First-principles data

surface step CuI* + B* → Cu* + BI* on the Cu(111) surface
functional: rev-vdW-DF2
remark: the saddle is only one stage's, and another may be higher; DFT didn't follow the whole path
length of the breaking Cu-I bond in the transition state: 2.41 Å
I···B distance in the TS geometry (bond making): 3.25 Å
absolute value of the transition-state imaginary frequency, frozen slab: 27 cm⁻¹
total net Bader charge of the adsorbed species in the TS geometry: -0.13 e
ZPE(TS) − ZPE(reactant state): 0.00 eV

*AlCl2 + *CuI → *AlCl2I + *Cu on Al-terminated θ-phase CuAl2(001)
functional: rev-vdW-DF2
remark: the saddle is only one stage's, and another may be higher; DFT didn't follow the whole path
length of the breaking Cu-I bond in the transition state: 3.60 Å
Al···I distance in the TS geometry (bond making): 2.58 Å
absolute value of the transition-state imaginary frequency, frozen slab: 28 cm⁻¹
ZPE(TS) − ZPE(reactant state): -0.01 eV